DFT results

When a bismuth–carbon defect pair (Bi_{Ge}–C_{Ge}) in diamond-cubic Ge (space group Fd3̄m, no. 227) (at the measured lattice, charge 0, spin 1/2, about C3v symmetry, nucleus: Ge with 4 Ge at 2.45 Å, 8.37 Å from the atom with the most spin, mean of 3 alike) is calculated with PBEsol on HSE06 geometries (remark: the isotropic part lacks core polarization), the isotropic component of the germanium-73 hyperfine tensor is -12.5 MHz and the uniaxial part (A∥ − A_iso)/2 of the Ge-73 hyperfine tensor is -0.45 MHz.
We ran r²SCAN on HSE06 geometries on germanium-site molybdenum in tetragonal GeO₂ (charge +1, spin 1/2, about D2h symmetry, nucleus: Ge with 6 O at 1.85 to 1.92 Å, 2.94 Å from the atom with the most spin, mean of 2 alike) (remark: the isotropic part lacks core polarization) and found that its isotropic component of the germanium-73 hyperfine tensor is -54.9 MHz and its uniaxial part (A∥ − A_iso)/2 of the Ge-73 hyperfine tensor is -0.89 MHz.
We ran DD-PBE0 on HSE06 geometries on Hg on Si's site in zinc-blende SiGe (space group F-43m) (an ordered alloy, charge +1, spin 3/2, about Td symmetry, nucleus: Ge with 4 Si at 2.40 Å, 6.08 Å from the atom with the most spin, mean of 12 alike) (remark: the ground state is unsure; probably depends on the cell's size; sensitive to the k-mesh; the isotropic part lacks core polarization) and found that its isotropic component of the germanium-73 hyperfine tensor is -1.17 MHz and its uniaxial part (A∥ − A_iso)/2 of the Ge-73 hyperfine tensor is -0.66 MHz.